| crystal | space group | functional | width of hyperbolic range [eV] | mean interband ε2 from 800 to 2500 nm |
|---|---|---|---|---|
| Zr3Cu | Imm2, #44 | r2SCAN | 0.00 | 52 |
| ZnGa2Al9 | P4/mmm, #123 | r2SCAN | 0.00 | 58 |
| La4Bi2PSe | P2/m, #10 | r2SCAN+rVV10 | 0.00 | 3.1 |
| Pd5Pt5In2 | C2/m | r2SCAN | 0.00 | 51 |
| Hf3RuGa3 | Cmcm, #63 | r2SCAN | 0.00 | 36 |
| Ba3Mg2In7 | R-3m, #166 | r2SCAN | 0.00 | 45 |
| BaScSe2 | R-3m, #166 | r2SCAN+rVV10 | 0.00 | 4.2 |
| Sc6IrAg5 | Immm | r2SCAN | 0.00 | 20 |
| Ba2MgAg4Al3 | P-4m2, #115 | r2SCAN | 0.00 | 37 |
| Ca2MgCu3 | R-3m, #166 | r2SCAN | 0.00 | 46 |
| Sc4Mg3Hf | P4/mmm, #123 | r2SCAN | 0.00 | 36 |
| AuSb2Se | C2/m | r2SCAN | 0.00 | 60 |
| YPt4Ga2 | P42/mnm, #136 | r2SCAN | 0.00 | 30 |
| La8PtSn2 | C2/m, #12 | r2SCAN | 0.00 | 43 |
| Sc2MgH2 | I4/mmm, #139 | r2SCAN | 0.00 | 17 |
| NiRhSi2 | P4mm, #99 | r2SCAN | 0.00 | 13 |
| platinum dialuminide | Pnma, #62 | r2SCAN | 0.00 | 27 |
| LaPt4Ga2Al | R-3m, #166 | r2SCAN | 0.00 | 47 |
| CaAg2As2 | I4/mmm, #139 | r2SCAN | 0.00 | 19 |
| Mg6ZrBi | Amm2, #38 | r2SCAN | 0.00 | 49 |
| CaPdGa2 | Cmcm, #63 | r2SCAN | 0.00 | 29 |
| LiHf2Al9 | P4/mmm, #123 | r2SCAN | 0.00 | 40 |
| SrLa2Cu2 | P4/mbm | r2SCAN | 0.00 | 39 |
| Cr2RuC | R3m, #160 | r2SCAN | 0.00 | 65 |
| RhPtGa3 | Immm | r2SCAN | 0.00 | 43 |
| Y3Ni3Ga | Cmcm, #63 | r2SCAN | 0.00 | 42 |
| Mg6IrAu5 | Cmmm, #65 | r2SCAN | 0.00 | 43 |
| Sc3Pd2Al3 | P-62m | r2SCAN | 0.00 | 44 |
| BaPd5Si3 | Cmcm, #63 | r2SCAN | 0.00 | 37 |
| ordered MgIn0.25Ga3.75 | P4/mmm, #123 | r2SCAN | 0.00 | 107 |
| SrCaCuAl | R3m | r2SCAN+rVV10 | 0.00 | 28 |
| Pd6Ge2As | P-62m, #189 | r2SCAN | 0.00 | 28 |